Calculated properties

Task: estimate the r²SCAN result for Os on the Ga site (Os_Ga) in gallium monophosphide (overall spin moment 1 μB when the defect charge is 0, 2 μB when it is -1) (remark: the spin is unsure; such values missed their lab check).
Answer: PL FWHM (0 K, electron capture, initial charge 0) 0.14 eV and spectral width of the emission at T = 0 K (h⁺ capture, initial q = -1) 0.14 eV

Task: estimate the HISS result for the In–O complex (In_Si–O_i) in elemental silicon (overall spin moment 0 μB when the defect charge is +1, 1 μB when it is 0) (remark: such values missed their lab check).
Answer: PL FWHM (0 K, electron capture, initial charge +1) 0.16 eV

Task: estimate the HSE06 result for N on O's site next to a vacancy of O in β-Ga2O3 [C2/m] (on the O site with 4 Ga neighbours at a mean 2.01 Å and the O site with 3 Ga neighbours at a mean 1.87 Å, net spin 1 μB at charge +2 and 0 μB at charge +1, in a metastable form at charge +1) (remark: the host also self-traps holes; such values missed their lab check).
Answer: spectral width of the emission at T = 0 K (h⁺ capture, initial q = +1) 0.54 eV

Q: What does HSE06 give for vanadium on the La site in hexagonal lanthanum sesquioxide (overall spin moment 1 μB when the defect charge is +1, 2 μB when it is 0) (remark: such values missed their lab check)?
A: The PL FWHM (0 K, electron capture, initial charge +1) is 0.58 eV.

Task: estimate the DD-r2SCAN result for C on O's site next to a vacancy of O in monoclinic HfO2 [P21/c] (on the O site with 4 Hf neighbours at a mean 2.20 Å and the O site with 3 Hf neighbours at a mean 2.08 Å, net spin 1 μB at charge +1 and 0 μB at charge 0) (remark: one charge is never the lowest (negative U); such values missed their lab check).
Answer: PL FWHM (0 K, electron capture, initial charge +1) 0.50 eV

Task: estimate the r²SCAN result for the Ge–vacancy complex (Ge_Si–V_Si) in 4H-carborundum (Si(h)–Si(h) pair, M = 3 μB (q = -1), M = 2 μB (q = -2), metastable at q = -2) (remark: the spin is unsure; the pair isn't bound at some charges; such values missed their lab check).
Answer: spectral width of the emission at T = 0 K (h⁺ capture, initial q = -2) 0.36 eV

Q: What does HSE06 give for the Ti–vacancy complex (Ti_Si–V_N) in beta-trisilicon tetranitride (N site with Si coordination number 3 and average bond distance 1.73 Å, supercell moment 0 μB for charge +3, 1 μB for charge +2, metastable atomic arrangement for charge +3) (remark: one charge is never the lowest (negative U); such values missed their lab check)?
A: The PL FWHM (0 K, electron capture, initial charge +3) is 0.44 eV.

Task: estimate the HSE06 result for the Zn–vacancy complex (Zn_Al–V_N) in aluminium nitride (overall spin moment 1 μB when the defect charge is -1, 0 μB when it is -2) (remark: such values missed their lab check).
Answer: spectral width of the emission at T = 0 K (h⁺ capture, initial q = -2) 0.51 eV

Task: estimate the HISS result for Mo on the Al site (Mo_Al) in sapphire (aluminum(III) oxide) (overall spin moment 3 μB when the defect charge is 0, 2 μB when it is -1) (remark: a lower electronic state was found; such values missed their lab check).
Answer: PL FWHM (0 K, electron capture, initial charge 0) 0.72 eV and spectral width of the emission at T = 0 K (h⁺ capture, initial q = -1) 0.77 eV

Task: estimate the r²SCAN result for an interstitial C atom (C_i) in monoclinic zirconium(IV) oxide (overall spin moment 0 μB when the defect charge is +2, 1 μB when it is +1) (remark: one charge is never the lowest (negative U); the host also self-traps holes; such values missed their lab check).
Answer: spectral width of the emission at T = 0 K (h⁺ capture, initial q = +1) 0.68 eV

Q: What does DD-r2SCAN give for Ti on Zn's site in zinc-blende ZnSe [F-43m] (net spin 1 μB at charge +1 and 2 μB at charge 0) (remark: such values missed their lab check)?
A: The PL FWHM (0 K, electron capture, initial charge +1) is 0.20 eV and the spectral width of the emission at T = 0 K (h⁺ capture, initial q = 0) is 0.20 eV.

Task: estimate the HSE06 result for Mg on Ga's site next to a vacancy of N in wurtzite GaN [P63mc] (net spin 0 μB at charge +2 and 1 μB at charge +1) (remark: one charge is never the lowest (negative U); such values missed their lab check).
Answer: PL FWHM (0 K, electron capture, initial charge +2) 0.42 eV